DFT results

We ran DFT (PBEsol) on KCuH3 (space group I4/mcm) (+2.4% uniaxial strain along [110]) (remark: doubtful: the cells may differ in a second way, such as a distortion that only some of them made, so their differences needn't come from the stated change) and found that its E(ε) − E(0) is -0.364 meV per atom and its stress along the uniaxial loading direction (positive for tension) is -0.031 GPa. We ran PET-OMAD-S (machine-learned potential) on hexagonal NbMoN2 (space group P63/mmc, No. 194) (+1.5% (0001) biaxial strain) and found that its E(ε) − E(0) is 8.759 meV per atom and its average in-plane normal stress (+ tensile, − compressive) is 9.017 GPa.